First-principles data

Compound & Symmetry & Case & Functional & net spin magnetization integrated over the cell [μ_B] & Largest on-site spin moment [μ_B] \\
\hline
CsKNiC4N4 & C2/c & neutral N vacancy (site 1 of 2), 44-atom cell & PBEsol+U & 0.999 & 0.301 \\
CaLaFe$_2$O$_6$ & Pmn2$_1$, orthorhombic & yttrium substituting for lanthanum, sublattice concentration 1/4 & HISS & 36 & 4.005 \\